Within DFT-PBE, Zn4Te3Se (space group P-43m) is found to have an electron effective mass m* of 0.08 mₑ. monoclinic Na4S5Se (space group #8) was studied in r2SCAN+rVV10 (remark: doubtful), where its electron effective mass m* equals 0.54 mₑ. A sheet of rhombohedral BiSbSeTe2 (space group #160) (N = 2 layers) was studied in LAK (remark: doubtful: differences from other cells or methods may come from unequal k-meshes, smearings or other settings), where its electron effective mass m* equals 0.11 mₑ. Within DFT-PBEsol, Al4HfZrO10 (space group Amm2) (remark: doubtful) is found to have an electron effective mass m* of 4.47 mₑ. monoclinic Ga2InSb3 (space group #8) was studied in DFT-r2SCAN (remark: doubtful: the gap is so narrow that the bands may be inverted), where its electron effective mass m* equals 0.02 mₑ. monoclinic LaNb2O8Y (space group #5) was studied in DFT-PBEsol (remark: doubtful), where its electron effective mass m* equals 1.28 mₑ. Within DFT-PBEsol, monoclinic AlGa2In3O12Zn3 (space group #8) is found to have an electron effective mass m* of 0.21 mₑ. Within vdW-DF-C09, monoclinic GeN8Si4Zr (space group #6) is found to have an electron effective mass m* of 0.74 mₑ. Within DFT-PBEsol, tetragonal Br4Cd3F2 (space group #139) is found to have an electron effective mass m* of 0.26 mₑ. Within DFT-PBEsol, CaMg3Se4 (space group Pm-3m) is found to have an electron effective mass m* of 0.28 mₑ. Within PBEsol+D3(BJ), orthorhombic F3LiMg (space group #63) is found to have an electron effective mass m* of 0.61 mₑ. Within mBJ, orthorhombic Ge2O4SnZn (space group #25) (remark: doubtful) is found to have an electron effective mass m* of 0.68 mₑ. Within DFT (LDA), Cs3KAg4O4 (space group Imm2) is found to have an electron effective mass m* of 0.43 mₑ. Within DFT-r2SCAN, monoclinic AsGa3In3P5 (space group #8) is found to have an electron effective mass m* of 0.10 mₑ. Within DFT-PBEsol, monoclinic Al5As3PSb (space group #8) is found to have an electron effective mass m* of 0.32 mₑ. monoclinic Ge2O6Ti (space group #5) was studied in SCAN, where its electron effective mass m* equals 1.32 mₑ. Within PBE+D3(BJ), a sheet of monoclinic SSeSn (space group #8) (thickness 1 layer) (remark: doubtful) is found to have an electron effective mass m* of 0.35 mₑ. A sheet of BiSbTe3 (space group R3m) (2 layers) was studied in DFT (LDA), where its electron effective mass m* equals 0.08 mₑ. monoclinic In3SSe2 (space group #8) was studied in PBE+D3(BJ), where its electron effective mass m* equals 0.09 mₑ. orthorhombic CaLi2Nb2O7 (space group #63) was studied in DFT-PBEsol, where its electron effective mass m* equals 0.51 mₑ. Within DFT-PBEsol, orthorhombic CdGeO4Zn (space group #51) is found to have an electron effective mass m* of 0.17 mₑ. Within rVV10, a sheet of hexagonal Br2Pb (space group #186) (N = 3 layers) is found to have an electron effective mass m* of 0.31 mₑ. A sheet of hexagonal InTe (space group #194) (thickness 1 layer) was studied in r2SCAN+D3(BJ) (remark: doubtful), where its electron effective mass m* equals 0.34 mₑ. CuInHfO4 (space group Imma) was studied in DFT (LDA), where its electron effective mass m* equals 0.58 mₑ. Within PBE+D3(BJ), Zn4Si3GeN8 (space group P1) is found to have an electron effective mass m* of 0.29 mₑ. cubic ClI3K4 (space group #221) was studied in DFT-PBEsol, where its electron effective mass m* equals 0.35 mₑ. Li10PNCl4 (space group Pm) was studied in DFT-PBE, where its electron effective mass m* equals 0.44 mₑ. Within DFT (LDA), trigonal Ba2O9SrTi3 (space group #164) is found to have an electron effective mass m* of 0.54 mₑ. monoclinic BiNaO6Zr2 (space group #12) was studied in DFT-PBE, where its electron effective mass m* equals 1.54 mₑ. Within DFT-r2SCAN, rhombohedral Al2Ga2InSb5 (space group #160) is found to have an electron effective mass m* of 0.04 mₑ. YTaBr7Cl (space group P1) was studied in DFT (LDA) (remark: doubtful), where its electron effective mass m* equals 1.64 mₑ. Within DFT-r2SCAN, rhombohedral Ge4N8SiSn (space group #160) is found to have an electron effective mass m* of 0.42 mₑ.